With MACE-MPA-0 (machine-learned potential), we obtain for Al5P3AsSb (space group R3m) a volume of 23 Å³ per atom.